{"formula": "a single Ni adatom on Ag(110)", "xc": "transition-state theory on RPBE with r2SCAN+rVV10's prefactor", "remark": "the same calculation in r2SCAN+rVV10 missed its lab check on barriers; the adatom is metastable, as it's lower once it enters or rearranges the surface", "adatom hop rate per path along the second-easiest diffusion direction at 25 °C [s⁻¹]": 3.3e-08, "adatom hop rate per path along the second-easiest diffusion direction at 100 °C [s⁻¹]": 0.00035, "adatom hop rate per path along the second-easiest diffusion direction at 250 °C [s⁻¹]": 13, "adatom hop rate per path along the second-easiest diffusion direction at 400 °C [s⁻¹]": 4700}
{"formula": "C", "sg": "Fd-3m", "case": "As on C's site next to Mg on C's site, charge 0, spin 1/2, about C3v symmetry, nucleus: As with 3 C at 1.83 to 1.84 Å and 1 Mg at 2.19 Å, part of the defect and with the most spin", "xc": "PBEsol on HSE06 geometries", "remark": "the isotropic part lacks core polarization; in a test radical the isotropic part was over 25% off the all-electron value", "⁷⁵As isotropic hyperfine coupling constant a_iso [MHz]": 2254, "axial component T of the As-75 hyperfine tensor (A∥ = a_iso + 2T) [MHz]": 90.2}
{"formula": "a-Al2O3 with F coverage of 7.2 nm⁻²", "case": "Al atom (bonded to O and 2 C, and to F of the surface) of intact adsorbed AlMe2(OiPr), at a coverage of 0.90/nm²", "xc": "r2SCAN ΔSCF on r2SCAN+rVV10 geometries", "remark": "its lab check passed, but had no case like this; one small patch, and a learned potential made the glass; the surface is metastable, as it has a lower form; its calibration, in a metal, may not carry over; a bond of the surface opens", "Al 2p3/2 core-level binding energy (CLBE, from the surface's pre-adsorption vacuum level, aligned to one measured peak) [eV]": 79.86}
{"formula": "the reaction C6H6* → cyclo[CCHCHCHCHCH]* + H* on Rh(100)", "xc": "RPBE//rev-vdW-DF2", "remark": "not checked against measurements", "Δ_rE for separately adsorbed species [eV]": 0.98}